Formula  Space group  Case  Functional  Remark  Result
gas-phase dissociative electron attachment e⁻ + GeH3(hmds) → GeH2(hmds) + H⁻  -  hmds: bis(trimethylsilyl)amido  B2GP-PLYP-D3(BJ)//ωB97X-D3(BJ)  not checked against measurements  thermochemical threshold energy at 0 K 2.89 eV
gaseous CoMe(CO)  -  name: carbonyl(methyl)cobalt  binary-encounter-Bethe (BEB) theory on Hartree-Fock orbitals with an ωB97M-V threshold  not checked against measurements  total electron-impact ionization cross section at 10 eV 0.153 Å²; total electron-impact ionization cross section at 12 eV 0.578 Å²; total electron-impact ionization cross section at 15 eV 1.38 Å²; total electron-impact ionization cross section at 20 eV 2.97 Å²
CH4 on the 0.25 ML fcc-O (2×2) precovered Pt(111) surface  -  molecularly adsorbed at 0.94 per nm²  r2SCAN+rVV10  -  shortest nonbonded distance from adsorbate H to surface Pt 2.41 Å; largest change in C-H bond length on adsorption 0.013 Å
the aqueous conversion of [Cu(NH3)2(H2O)4]³⁺ (octahedral, triplet) to [Cu(NH3)2(H2O)4]³⁺ (octahedral, singlet)  -  -  LC-ωPBE-D3(BJ)/SMD//B3LYP-D4 with no outer waters  not checked against measurements  standard Gibbs energy change at 25 °C 3.3 kJ/mol
a free-standing (100) film of 8 cation layers cut from rock salt (Fm-3m) GaN  -  2×2 cell, with 3 H2O taken up on each face per 36 Å² cell  r2SCAN+rVV10  not checked against measurements; it may have no barrier to the lower form; only metastable  effective coordination number in cation layer 1 (counted from the surface, mean of both faces) 5.0; effective coordination number in cation layer 2 (counted from the surface, mean of both faces) 5.9; effective coordination number in cation layer 3 (counted from the surface, mean of both faces) 5.9; effective coordination number in cation layer 4 (counted from the surface, mean of both faces) 6.0
BP  F-43m  (111) surface, 18.3 Å slab, relaxed in the 1×1 cell, cut between atomic planes 1.96 Å apart, with B outermost on one side and P on the other, on the side cut with B outermost, for the P atom 0.38 Å below the outermost atom  DFT-r2SCAN  may depend on the slab's thickness  outward displacement from the bulk site 0.06 Å; lateral displacement from the bulk site 0.00 Å; Bader charge -1.04 e; shortest P-B distance 1.89 Å; atomic magnetic moment 0.04 μB
gas-phase formation of TaBr3F2 and HBr from TaBr4F and HF by protonolysis  -  -  transition-state theory with Eckart tunneling on ωB97M-V//ωB97X-D3(BJ)  this method missed its lab check on rates  log10 of the rate constant in cm³ molecule⁻¹ s⁻¹ (100 °C, high-pressure limit) -12.6; log10 of the rate constant in cm³ molecule⁻¹ s⁻¹ (200 °C, high-pressure limit) -12.6; log10 of the rate constant in cm³ molecule⁻¹ s⁻¹ (300 °C, high-pressure limit) -12.6; log10 of the rate constant in cm³ molecule⁻¹ s⁻¹ (400 °C, high-pressure limit) -12.6
cubic diamond (C)  -  defect pair of substitutional S and substitutional N (SC–NC), charge +2, spin 1/2, about C3v symmetry, nucleus: C with 4 C at 1.52 to 1.55 Å, 2.3 Å from the atom with the most spin, mean of 3 alike  r2SCAN on HSE06 geometries  -  net spin on the atom (in its Voronoi cell) 0.010 electrons
tetragonal BaTiO3  P4mm  As on O's site, on the 1b site with 2 Ti neighbours at a mean 2.05 Å  DFT-HSE06  the perfect host is probably unstable at 0 K; a further charge may be stable; not checked against measurements  highest stable charge 7 e
amorphous indium-zinc oxide (5:1 In:Zn)  -  O atom (neighbours In at 2.10 Å (which has 5 O), In at 2.11 Å (6 O), In at 2.15 Å (5 O)), pristine, quenched model 7, 1 eV broadening, energies calibrated against the measured ZnO peak  LAK with a full core hole on r2SCAN geometries  such values missed their lab check; a learned potential made the glass  onset of the O K-edge absorption (where the cross-section reaches 0.25 Mb) 531.09 eV; centroid of the O K-edge absorption (over 528 to 548 eV) 538.31 eV; peak energy of the O K-edge absorption (1st of 3 peaks) 532.9 eV; peak energy of the O K-edge absorption (2nd of 3 peaks) 537.5 eV; peak energy of the O K-edge absorption (3rd of 3 peaks) 543.9 eV
(111) surface of germanium with every outermost atom terminated by a single hydrogen atom  -  etch step (*Ge)SiH(OH)2 + H2O(g) → *GeH + SiH(OH)3(g) (H2O breaking the last Si-Ge back bond), in-plane cell area of 1.25 nm²  HSE06-D3(BJ)//r2SCAN+rVV10  its k-points omit Γ, so the gap may be too wide  computed gap of the thin slab with its surface states (before the step) 1.82 eV; highest occupied level of the slab (before the step, relative to vacuum) -5.21 eV; lowest unoccupied level of the slab (before the step, relative to vacuum) -3.40 eV; computed gap of the thin slab with its surface states (at the transition state) 1.79 eV; computed gap of the thin slab with its surface states (after the step, with any gaseous product gone) 1.82 eV; highest occupied level of the slab (after the step, with any gaseous product gone, relative to vacuum) -4.87 eV
the reaction Si3H8* → SiH3SiH2* + SiH3* on Si-terminated NiSi2(111) precovered with 1.7 PF3 per nm²  -  1.15 nm² cell  optB88-vdW//rev-vdW-DF2  the same calculation in rev-vdW-DF2 missed its lab check on clean surfaces' barriers; an adsorbed state may be short-lived; only an estimate, as no saddle converged  reverse activation barrier from the separately adsorbed products 2.04 eV
amorphous indium-zinc oxide (1:1 In:Zn)  -  O atom (bonded to 1 In and 3 Zn; 3.55 Å from the defect) at interstitial H (charge +1; as a hydroxyl; nearest metals Zn at 2.5 Å, Zn at 2.5 Å, Zn at 2.5 Å, In at 2.7 Å and In at 2.8 Å)  DFT-r2SCAN  not checked against measurements; a learned potential made the glass; includes a lasting rearrangement of the glass; without the cell's charged background, about 0.2 eV higher per unit of positive charge; with the core hole its sign may differ  initial-state O 1s binding-energy shift (relative to its element's mean in the defect-free film) 0.02 eV; initial-state O 1s binding-energy shift (relative to the same atom without the defect) 0.31 eV
Zn replacing Si near the interface of an amorphous SiO2 layer on amorphous InGaZnO4  -  z = 2.3 Å into a-SiO2 (z = 0 at interface 1), bonding neighbors: 4 O  TASK  one site in one model; includes a wider rearrangement of the stack; involves a charge at which the stack's own anions bond to each other; not converged with the cell's size; the same calculation in HSE06 missed its lab check  effective correlation energy U (charge +1) 0.37 eV; effective correlation energy U (charge 0) 0.70 eV; effective correlation energy U (charge -1) 0.40 eV
amorphous indium gallium zinc oxide with an atomic ratio of In:Ga:Zn = 3:2:1  -  nearest metal to an H on metal at interstitial H (charge -1)  r2SCAN ΔSCF  not checked against measurements; a learned potential made the glass; without the cell's charged background, about 0.2 eV higher per unit of positive charge; some sites include a lasting rearrangement of the glass; most sites probably have a lower form  core-level Ga 2p binding-energy shift (relative to its element's mean in the defect-free film, mean over 9 sites where that is Ga) -0.21 eV; core-level Ga 2p binding-energy shift (relative to its element's mean in the defect-free film, lowest of 9 sites where that is Ga) -0.45 eV; core-level Ga 2p binding-energy shift (relative to its element's mean in the defect-free film, highest of 9 sites where that is Ga) 0.10 eV; core-level Ga 2p binding-energy shift (relative to its element's mean in the defect-free film, mean over the 3 sites where it's bonded to 3 O and 1 H) -0.07 eV; core-level Ga 2p binding-energy shift (relative to its element's mean in the defect-free film, mean over the 4 sites where it's bonded to 4 O and 1 H) -0.22 eV; core-level Zn 2p binding-energy shift (relative to its element's mean in the defect-free film, mean over 7 sites where that is Zn) -0.12 eV
an O vacancy near the interface of amorphous La2O3 on amorphous HfO2  -  5.4 Å into the amorphous HfO2 from interface 1, at a site bonded to 3 Hf  HISS  one site in one model; a metastable level in HSE06; not converged with the cell's size; the same calculation in HSE06 missed its lab check  transition level above valence band of amorphous La2O3 (+1/0) 4.09 eV
W  Im-3m  Ta randomly substituted for W, concentration of 25.0 per 100 host sites  DFT-PBEsol  -  density 19.1 g/cm³; volume change from the perfect crystal with as many sites (uncertain by 0.5 points or more) 2.7 %
the gas-phase insertion Si(CH3)4 + GeH2 → CH3GeH2Si(CH3)2CH3  -  -  ωB97X-D3(BJ)  -  Hirshfeld charge on the Si in the product 0.30 e; Hirshfeld charge on the Ge in the product 0.19 e
hexagonal BN  -  defect pair of a substitutional Si impurity at the B site and a substitutional O impurity at the N site (SiB–ON), at the measured lattice, charge +1, spin 1/2, about Cs symmetry, nucleus: N with 3 B at 1.45 to 1.46 Å, 2.91 Å from the atom with the most spin  DFT-HSE06  -  principal ¹⁴N hyperfine value (smallest in size) 11.8 MHz; principal ¹⁴N hyperfine value (middle in size) 11.9 MHz; principal ¹⁴N hyperfine value (largest in size) 27.3 MHz; core-polarization part of the isotropic ¹⁴N hyperfine coupling -4.72 MHz
NH2 adsorbed on Mo(110) precovered with 1.1 PhMe per nm²  -  A = 1.75 nm²  rev-vdW-DF2  -  net Bader charge on the adsorbate -0.53 e; work function change on adsorption -0.18 eV; highest harmonic wavenumber of the adsorbate 3397 cm-1
antipolar orthorhombic (Pbca) Hf0.75Zr0.25O2 with Sc on 12.5% of the cation sites and compensating vacancies on 3.12% of the O sites  -  stress-free, one quasi-random Hf21Zr7Sc4O62 cell  HSE06 on r2SCAN+rVV10 geometries  not checked against measurements  energy relative to the polar Pca21 phase -1.2 meV per formula unit
single Au atom adsorbed on Rh(110)  -  -  DFT-PBEsol  the same calculation in r2SCAN+rVV10 missed its lab check on barriers  hopping diffusion barrier in the easiest direction 0.615 eV; hopping diffusion barrier in the second easiest direction 1.164 eV; barrier for exchange with a surface atom 1.076 eV
fluorinated m-HfO2(-111) at a coverage of 18.3 F atoms nm⁻²  -  C atom (bonded to O and Co; C-O 1.14 Å, C-Co 1.73 Å) of intact adsorbed CoCp(CO)2, adsorption density 0.76 nm⁻²  PBEsol ΔSCF on r2SCAN+rVV10 geometries  not checked against measurements; the surface is metastable, as it has a lower form; a bond of the surface opens  core-level C 1s binding-energy shift (relative to C bonded to O and Co in gaseous CoCp(CO)2) 0.33 eV
near-interfacial As vacancy in the Al2O3/InAs(001) heterostructure (In-terminated substrate)  -  2.0 Å into the InAs from interface 1, the upper cation-terminated (001) face of InAs against Al2O3, site bonded to 4 In  DFT-HSE06  one site in one model; the defect moves or rebonds away from this site; a charge may be bound only by the small cell  net spin moment (charge state 0) 1 μB; shortest distance across the vacancy, In-In (charge state 0) 2.84 Å; largest Hirshfeld spin of one atom, on In (charge state 0) 0.14 μB
single Mg atom adsorbed on Zr(0001)  -  -  RPBE  the same calculation in r2SCAN+rVV10 missed its lab check on metal adatoms; the program warned about an electronic state; the slab's magnetism may be an artefact  adsorption energy from the free atom (negative if bound) -1.495 eV
pristine Ru(0001)  -  band of the Ru-Ti stretch of Ti bonded to three Cl and Ru (mixed with the Ti-Cl stretch of Cl bonded to two Ru and Ti; one mode per cell) at the reacting site after the step TiCl4 → TiCl3* + Cl*, simulation cell of 1.0 nm²  r2SCAN+rVV10  such values missed their lab check in r2SCAN+rVV10; the product may have lower forms  harmonic wavenumber 319 cm-1
InGaZnO4  P2/m  defect pair of a Zn vacancy and a substitutional Sn impurity at the Ga site (VZn–SnGa), cation-ordered structure, total magnetic moment 1 μB for q = +2 and 0 μB for q = +1  HISS  one charge is never the lowest (negative U); this method missed its lab check  transition level above valence band (+2/+1) 1.58 eV; transition level below conduction band (+2/+1) 2.47 eV
reaction Co(tmeda)Cl2* + Si(CH3)3* → Co(tmeda)Cl* + SiCl(CH3)3* on Co(0001)  -  tmeda: tetramethylethylenediamine  rev-vdW-DF2  this method puts whole depositions too far uphill; a bond is so stretched that an adsorbate may be little more than its pieces; a pose with a barely broken bond is lower  reaction energy (each species adsorbed separately) 0.73 eV
single Bi adatom at a densely packed step edge of Nb(110)  -  -  RPBE  the same calculation in r2SCAN+rVV10 missed its lab check on metal adatoms; the slab's magnetism may be an artefact  adsorption energy at the step's foot, from the free atom (negative if bound) -4.163 eV
monoclinic ZrO2  P21/c  defect pair of an O vacancy and a substitutional Al impurity at the Zr site (VO–AlZr), charge 0, spin 1/2, on the O site with 3 Zr at a mean 2.09 Å, about C1 symmetry, nucleus: Al with 5 O at 1.84 to 2.02 Å, part of the defect, 4.39 Å from the atom with the most spin  r2SCAN on HSE06 geometries  the isotropic part lacks core polarization  isotropic ²⁷Al hyperfine coupling a 24.4 MHz; axial ²⁷Al hyperfine coupling b (A∥ = a + 2b) 1.70 MHz
(001) SnF4  -  ligand transfer F* + AlCl(CH3)2 → CH3* + AlFCl(CH3), which hands CH3 to a top Sn atom (originally bonded to 6 F), cell area 1.65 nm²  RPBE//r2SCAN+rVV10  not checked against measurements  adsorption energy before reaction (negative if bound) 0.23 eV; reaction energy (from the separated reactants to the separated products) -1.69 eV; reaction energy (from the separated reactants to the adsorbed products, before desorption) -1.78 eV; desorption energy of the gaseous product 0.10 eV
amorphous indium gallium zinc oxide with an atomic ratio of In:Ga:Zn = 10:1:1  -  O atom (bonded to 3 In and 1 Ga; 3.11 Å from the defect) at interstitial H (charge -1; as a hydroxyl; nearest metals In at 2.5 Å, In at 2.7 Å, In at 2.8 Å, Ga at 2.8 Å and Ga at 2.9 Å)  DFT-r2SCAN  not checked against measurements; a learned potential made the glass; it may ionize in a larger cell; metals trap two of the electrons, and in HSE06 such forms are almost never as stable as charge +1; without the cell's charged background, about 0.2 eV higher per unit of positive charge; with the core hole its sign may differ  initial-state O 1s binding-energy shift (relative to its element's mean in the defect-free film) 0.46 eV; initial-state O 1s binding-energy shift (relative to the same atom without the defect) -0.03 eV